At the B2GP-PLYP-D3(BJ)//ωB97X-D3(BJ) level, the electron-attachment-induced fragmentation of vapor-phase InClI into InI⁻ and neutral Cl (remark: not checked against measurements) shows a thermodynamic threshold energy at 0 K of 1.30 eV.
According to HSE06 ΔSCF on r2SCAN geometries, an In atom (with a share of the trapped electrons; neighbours O at 2.08, 2.15 and 2.20 Å; nearest metal Ga at 2.75 Å; 1.77 Å from the defect) at an O vacancy (charge 0; the missing O was bonded to 1 In and 3 Ga; nearest metals In at 1.8 Å, Ga at 2.0 Å, Ga at 2.3 Å, Ga at 2.3 Å and Zn at 3.5 Å) in amorphous In-Ga-Zn-O (In:Ga:Zn = 2:3:1) (remark: not checked against measurements; a learned potential made the glass) has an In 3d core-level shift (CLS) from the mean In binding energy in the pristine film of -0.99 eV.
At the r2SCAN+rVV10 level, an isolated Ni adatom on single-layer MoS₂ shows an adatom–S bond length (shortest) at the lowest-barrier diffusion transition state of 2.02 angstrom, a saddle-point height over the outermost atom of the clean surface, lowest-energy hopping path of 1.06 angstrom, a net Bader charge at the saddle point of the lowest-energy hopping path of 0.41 e and a magnitude of the adatom's Hirshfeld spin moment at the transition state of the lowest-barrier hop of 0.00 Bohr magnetons.
According to r2SCAN+rVV10, a (001) superlattice of rutile TiO2 and SnO2 (1 and 3 cation planes in turn, stress-free, space group Cmmm, the ideal rutile cell's axes a ≤ b) (remark: not checked against measurements) has a unit-cell edge length a of 4.705 angstrom, a b lattice parameter of 4.705 angstrom, a unit cell parameter c of 3.147 angstrom, a formula unit volume V_fu of 34.83 Å³ and a max. cell-angle deviation from 90° of 0.1 deg.
At the ωB97X-D3(BJ) level, gaseous AlMe2(CH2SiMe3)⁺ (doublet, cation of: dimethyl(trimethylsilylmethyl)aluminium) shows a Hirshfeld charge of the aluminum atom of 0.57 e, a Hirshfeld fragment charge per coordinated methyl group of -0.09 e, a Hirshfeld charge on the trimethylsilylmethyl ligand of 0.62 e, an unpaired spin population on aluminum from Hirshfeld analysis of 0.10, a Hirshfeld spin population on each methyl ligand of 0.05 and a Hirshfeld spin population on the trimethylsilylmethyl ligand of 0.81.
According to r2SCAN+rVV10, monoclinic HfO₂ (P21/c) with compensating vacancies on 3.12% of the O sites and 12.5 cat.% Al successively filling adjacent cation planes perpendicular to the b axis of the polar phase (fully relaxed Hf₂₈Al₄O₆₂ supercell) (remark: not checked against measurements) has a bulk modulus (Voigt–Reuss–Hill average) of 199 GPa and a polycrystalline shear modulus in the Hill approximation of 90 GPa.
At the r²SCAN level, an O vacancy holding one H (charge 0; with one electron trapped on metals) in amorphous In-Ga-Zn oxide (In:Ga:Zn = 1:4:1) (remark: not checked against measurements; a learned potential made the glass; such forms are almost never the stable ones; some sites may ionize in a larger cell; some sites aren't minima in HSE06) shows an average overall EPR linewidth (standard deviation) from In, Ga and H hyperfine interactions for 8 sites of 167.9 mT, a second-moment width √M_2 of the whole EPR spectrum from In, Ga and H hyperfine couplings (lowest of 8 sites) of 70.2 mT, an rms width of the whole ESR spectrum from In, Ga and H hyperfine splittings (largest of 8 sites) of 515.1 mT and a SD (1σ) of the rms width of the whole EPR hyperfine pattern (In, Ga and H nuclei, 8 sites) of 144.6 mT.
At the rev-vdW-DF2 with spin-orbit coupling level, a bilayer of α-In2Se3-type In2S3 (fourfold side up) on α-In2Se3-type In2S3 (fourfold side down) in AbBcA BaCcB stacking (sites lettered from the bottom, anions in capitals, doped by two symmetric gates, carriers at 300 K, atoms held fixed, steps are vacuum above minus below, each extrapolated to the plane midway between the outermost atoms) (remark: the same calculation in r2SCAN+rVV10 missed its lab check) shows a potential step at an n-type carrier density of 3×10¹³ cm⁻² of 7.9 mV.
According to r2SCAN+rVV10, a shorted capacitor of wurtzite Al0.67Sc0.33N (0001) between Ti-ended TiN(111) electrodes (8 cation planes thick, ordered alloy with zigzag chains of the rarer cation, rock-salt TiN strained to fit the film, abrupt single-domain model, with 2/3 N added for each outermost cation at its top interface, polarized toward the top interface) (remark: not checked against measurements; the electrode is strained by up to 5.6%) has an out-of-plane polarization change ΔP_z from the layered hexagonal phase to the film-center structure at zero field of 111.7 μC cm⁻², a D-field in the middle of the film of 115.0 μC cm⁻² and a strain normal to the interface at the film's mid-thickness, taking bulk with the same in-plane lattice as zero of 0.7 %.
At the optB88-vdW//rev-vdW-DF2 level, breakdown of AlH(CH₃)₂Cl already adsorbed on Al/Rh-terminated RhAl(110) into AlH(CH₃)Cl* and CH₃* (remark: the same calculation in rev-vdW-DF2 missed its lab check; a bond is so stretched that an adsorbate may be little more than its pieces; only an estimate, as no saddle converged; the top lies below the separated reactants or products) shows an E_TS − E_IS, with the adsorbed reactant as initial state of -0.01 eV.
At the RPBE//rev-vdW-DF2 level, the reaction Ru(dmpd)2(g) + 14 NH3(g) → Ru(s) + 14 HCN(g) + 25 H2(g) (dmpd: 2,4-dimethylpentadienyl) (remark: this method missed its lab check, putting depositions too far uphill) shows an electronic reaction energy ΔE_r of 28.58 eV, a Gibbs free energy change at 200 °C for gaseous reactants and products each at 1 bar of 7.46 eV, a Gibbs free energy change at 300 °C for gaseous reactants and products each at 1 bar of 4.25 eV and a Gibbs free energy change at 400 °C for gaseous reactants and products each at 1 bar of 0.97 eV.
At the RPBE//rev-vdW-DF2 level, the SiOCH₃* → CH₃O* + Si* step on the Si-terminated TaSi₂(101̄2) slab shows an E_TS − E_IS, with the adsorbed reactant as initial state of 0.97 eV.